Simulation summary

formula & space group & system & method & remark & result & measured \\
\hline
Ta14WMo & P4/mmm, no. 123 & neutral O_i, 32-site supercell, all Δμ = 0 relative to the elemental phases & DFT-HSE06 & doubtful: it includes the strain energy of another functional's geometry & energy of formation -3.5 eV & - \\
La3YO6 & P-6m2, no. 187 & Cl_O, substituted fraction x = 1/18 & DFT-HSE06 & - & calculated widest gap in the density of states around E_F 2.864 eV; calculated highest occupied to lowest unoccupied eigenvalue gap 0.000 eV & - \\
Ag2CdGeS4 & I-42m, no. 121 & (100) surface, 8.4 Å thin film & DFT-r2SCAN & - & calculated lowest direct band-gap energy E_dir 1.048 eV & bulk Ag2CdGeS4 (orthorhombic, Pna2_1, Pna21): band gap = 2.32 eV \\
Be8Hf3Zr & Fmmm & - & DFT-r2SCAN & - & mean density of states in a window of roughly ±0.4 eV centred on E_F 0.542 states/eV per atom; mixing energy relative to Be2Hf and Be2Zr in the P6/mmm structure 0.875 meV atom⁻¹ & - \\
VAu3 & P63/mmc & (0001) surface, 6.9 Å film & MS-PBEl & not the ground state & net magnetic moment μ 0.8 Bohr magnetons per atom & - \\
NpIn3 & Pm-3m, no. 221 & Y_Np, substituted fraction x = 1/8 & SevenNet-l3i5 (machine-learned potential) & - & ΔE_sub -1.7 eV & - \\
GeSi2 & I4_1/amd, no. 141 & (110) surface, H-passivated thin film, t = 6.9 Å & HISS & - & calculated lowest direct band-gap energy E_dir 2.668 eV & - \\
La2Pd3NiGa2 & P3m1, no. 156 & Hf_La (14-fold site), substituted fraction x = 1/8 & vdW-DF2 & - & mean density of states in a window of roughly ±0.4 eV centred on E_F 0.603 states/eV per atom & - \\
Y3RhPd2Sn3 & P-62m, no. 189 & (10-10) surface, 19.5 Å thin film & mBEEF & doubtful: it includes the strain energy of another functional's geometry & surface energy σ 1.3 J/m² & - \\
Ca2CdAs2 & Cmc2_1, no. 36 & neutral v_As (8-fold site), 30-site supercell, all Δμ = 0 relative to the elemental phases & DFT-r2SCAN & - & energy of formation 3.3 eV & - \\
Rb2PdCl3I & Amm2, no. 38 & (110) surface, 8.2 Å thin film & DFT-PBEsol & - & E_vac − E_VBM 5.2 eV & - \\
Mg5Cu4Zn & P4/mmm, no. 123 & - & DFT-r2SCAN & - & ΔE_f -0.1 eV/atom & - \\
K2SiH6 & Fm-3m & neutral F interstitial, 36-atom cell & revTPSS & - & total spin magnetic moment of the cell 1 Bohr magnetons; highest spin magnetic moment among all atomic sites 0.133 Bohr magnetons & - \\
LaRu2Sb2 & P4/nmm, no. 129 & neutral v_La, supercell size: 30 atoms & r2SCAN+SOC & - & mean density of states in a window of roughly ±0.4 eV centred on E_F 0.612 states/eV per atom & - \\
rock-salt barium oxide & - & - & r2SCAN+D3(BJ) & - & orientationally averaged effective hole mass (harmonic average) 0.995 m_0 & - \\
Ir8Ni & I4/mmm, no. 139 & - & DFT-r2SCAN & - & mean density of states in a window of roughly ±0.2 eV centred on E_F 1.073 states/eV per atom & - \\
vanadium pentoxide (V2O5) & P-1, no. 2 & As_V (5-fold site), substituted fraction x = 1/8 & rVV10 & - & ΔE_sub 5.3 eV & - \\
YScAgZn & F-43m, no. 216 & (110) surface, 7.3 Å thin film & AM05 & doubtful: it includes the strain energy of another functional's geometry & surface energy σ 1.4 J/m² & - \\
A15 Mo3Sn & Pm-3n, no. 223 & Na_Sn, substituted fraction x = 1/8 & r2SCAN+SOC & - & ΔE_sub 3.1 eV & - \\
HgMnO3 & R-3, no. 148 & neutral v_O, 40-site supercell, all Δμ = 0 relative to the elemental phases & DFT-PBEsol & - & energy of formation 2.0 eV & - \\
MgZr2Ti & P4/mmm, no. 123 & (110) surface, 8.5 Å thin film & DFT-PBEsol & - & calculated energy gap 0.0 eV & - \\
SrAuCuSi2 & I-4m2, no. 119 & Zn_Cu, substituted fraction x = 1/5 & DFT-PBEsol & - & mean density of states in a window of roughly ±0.4 eV centred on E_F 0.301 states/eV per atom & - \\
barium hafnium sulfide (BaHfS3) & R-3c, no. 167 & (10-10) surface, 8.1 Å thin film & vdW-DF-C09 & doubtful: it includes the strain energy of another functional's geometry & surface energy σ 0.8 J/m² & - \\
Sr2AgO2Br & R-3m, no. 166 & Pb_Ag, substituted fraction x = 1/4 & CAM-B3LYP & doubtful & calculated widest gap in the density of states around E_F 3.337 eV & - \\